Calculated properties

In₂O₃ in non-crystalline form, reaction In-O + H2O → In-OH + H-O of one molecule with one In-O bond, at one 2.07 Å bond picked for a low transition state and for a low product, with the attacked In bonded to 5 O, and the leaving O to 3 In at angles of 90° and 143° to the bond, in the product
functional: r²SCAN+rVV10
remark: a learned potential made the glass; other bonds change too; the attacked bond doesn't fully break
distance from the attacked In to the leaving O: 2.33 Å
distance from the attacked In to the molecule's O: 2.22 Å
distance from the molecule's O to the transferred H: 3.38 Å
distance from the leaving O to the transferred H: 0.98 Å